Calculated properties

According to MACE-MPA-0 (machine-learned potential), hexagonal Ga2Al2BaO7 (space group P63/m) has an elastic constant C44 of 67.24 GPa, a highest zone-centre vibration of the computed cell of 859.4 cm⁻¹, an energy of mixing from BaGa4O7 and BaAl4O7 in the P63/m structure of 20.25 meV/atom, a Poisson's ratio (Hill average) of 0.293, a longitudinal speed of sound in a polycrystal of 6.891 km/s and a transverse speed of sound in a polycrystal of 3.731 km/s.